Computed values

HfMnGa2 (space group Pnma) by DFT (r2SCAN) -> saturation magnetization 0.19 T, P(E_F) 0.0 %
tetragonal Al2Co (space group I4/mmm, tetragonal) by DFT (r2SCAN) -> saturation magnetization 0.30 T, P(E_F) 1 %
CeIn3S6 (space group P21/m) by DFT (r2SCAN) -> saturation magnetization 0.052 T
tetragonal Ce5Si3 (space group I4/mcm, tetragonal) by DFT (r2SCAN) -> saturation magnetization 0.40 T, P(E_F) 25 %